First-principles data

Calculations on a Zn atom (neighbours O at 1.91, 1.93 and 2.00 Å; H at 1.75 Å; nearest metal Zn at 2.82 Å; 1.75 Å from the defect) at an O vacancy holding one H (charge -1; as H on metal; the missing O was bonded to 1 In and 3 Zn; nearest metals Zn at 1.7 Å, Zn at 1.9 Å, Zn at 2.0 Å, In at 2.4 Å and Zn at 3.6 Å) in In-Ga-Zn oxide (amorphous, 1:1:4 metal atomic ratio) with LAK ΔSCF on r²SCAN geometries (remark: not checked against measurements; a learned potential made the glass; it may ionize in a larger cell; metals trap two of the electrons, and in HSE06 such forms are almost never as stable as charge +1; includes a lasting rearrangement of the glass; without the cell's charged background, about 0.2 eV higher per unit of positive charge) yield a Zn 2p core-level binding energy shift relative to the Zn average in the defect-free film of 0.10 eV.
Calculations on a Zn atom (neighbours O at 1.96, 1.96 and 2.05 Å; H at 1.68 Å; nearest metal Zn at 2.61 Å; 1.68 Å from the defect) at an O vacancy holding one H (charge -1; as H on metal; the missing O was bonded to 4 Zn; nearest metals Zn at 1.6 Å, Zn at 1.7 Å, Zn at 1.7 Å, Zn at 2.2 Å and Zn at 3.5 Å) in a-Ga-Zn-O (cation ratio Ga:Zn = 1:5) with LAK ΔSCF on r²SCAN geometries (remark: not checked against measurements; a learned potential made the glass; metals trap two of the electrons, and in HSE06 such forms are almost never as stable as charge +1; without the cell's charged background, about 0.2 eV higher per unit of positive charge) yield a Zn 2p core-level binding energy shift relative to the Zn average in the defect-free film of 0.34 eV.